Computed values

gas-phase pre-insertion complex of MoI₄ and SiF₂ leading to Mo(SiF₂I)I₃, triplet by PW6B95-D3(BJ)//ωB97X-D3(BJ) (remark: not checked against measurements) → ΔH(298 K) relative to separated reactants -20.3 kJ mol⁻¹
an intermediate of the gas-phase ligand exchange NbI5 + Al(CH3)2Cl → NbClI4 + Al(CH3)2I, singlet, with both the old and the new bonds by r²SCAN-D4//ωB97X-D3(BJ) (remark: not checked against measurements) → ΔH(298 K) relative to separated reactants -69.0 kJ mol⁻¹
reactant complex of the gas-phase reaction Ru(C2H5)Cp(CO)2 + Si(OH)(OSiH3)3 → Ru(C2H5)(OH)(CO)2 + Si(OSiH3)3(cyclo[CHCHCHCHCH]), singlet; second reactant: a molecular model of a lone silanol; surface modeled: silica by ωB97M-V//ωB97X-D3(BJ) (remark: not checked against measurements) → ΔH(298 K) relative to separated reactants -34.5 kJ mol⁻¹
product complex for the gas-phase silylation reaction InCl₃ + Si₂Cl₆ → In(SiCl₃)Cl₂ + SiCl₄, singlet by ωB97M-V//ωB97X-D3(BJ) (remark: not checked against measurements) → ΔH(298 K) relative to separated reactants -57.2 kJ mol⁻¹
complex between the products GaCl₂F and HF of the gas-phase GaClF₂ + HCl protolysis, singlet by PW6B95-D3(BJ)//ωB97X-D3(BJ) (remark: not checked against measurements) → ΔH(298 K) relative to separated reactants -67.6 kJ mol⁻¹
post-reaction complex of the ligand exchange HfHF₃ + SiH₄ → HfH₂F₂ + SiH₃F in the gas phase, singlet by r²SCAN-D4//ωB97X-D3(BJ) (remark: not checked against measurements) → ΔH(298 K) relative to separated reactants 73.2 kJ mol⁻¹
product complex of the gas-phase protolysis Ta((CH3)3CN)(N(CH3)2)3 + HCOOH → Ta((CH3)3CN)(N(CH3)2)2(HCOO) + HN(CH3)2, singlet by PW6B95-D3(BJ)//ωB97X-D3(BJ) (remark: not checked against measurements) → ΔH(298 K) relative to separated reactants -158.6 kJ mol⁻¹
reaction intermediate of MoH(O)₂Br + AlH₃ → MoH₂(O)₂ + AlH₂Br (ligand exchange, gas phase), singlet, whose only reacting bonds are the old Mo-Br and the new Mo-H by PBE0-D3(BJ)//ωB97X-D3(BJ) (remark: not checked against measurements) → ΔH(298 K) relative to separated reactants -175.5 kJ mol⁻¹
pre-reaction complex of the gas-phase ligand exchange RhCl(CO)₂ + BBr₃ → RhBr(CO)₂ + BBr₂Cl, singlet by ωB97M-V//ωB97X-D3(BJ) (remark: not checked against measurements) → ΔH(298 K) relative to separated reactants -69.5 kJ mol⁻¹
WBr₄F···HF precursor complex on the gas-phase protolysis pathway to WBr₃F₂ + HBr, doublet by PBE0-D3(BJ)//ωB97X-D3(BJ) (remark: not checked against measurements; strong spin-orbit coupling is left out) → ΔH(298 K) relative to separated reactants -20.0 kJ mol⁻¹
product complex of the gas-phase ligand exchange Ir(Me-amd)(CO)2 + Al(CH3)3 → Ir(CH3)(CO)2 + Al(Me-amd)(CH3)2, singlet; Me-amd: N,N'-dimethylacetamidinate by r²SCAN-D4//ωB97X-D3(BJ) (remark: not checked against measurements) → ΔH(298 K) relative to separated reactants -175.4 kJ mol⁻¹
Ta(CH₃)₃Cl₂···HI precursor complex on the gas-phase protolysis pathway to Ta(CH₃)₃ClI + HCl, singlet by PBE0-D3(BJ)//ωB97X-D3(BJ) (remark: not checked against measurements) → ΔH(298 K) relative to separated reactants -9.8 kJ mol⁻¹